DFT results

With DFT-HSE06, we obtain for monoclinic GaIn2PAs2 (Pm, No. 6) (remark: doubtful: it includes the strain energy of another functional's geometry) a ΔH_mix relative to In3PAs2 (Pm) and Ga3PAs2 (Pm) of 19.39 meV per atom.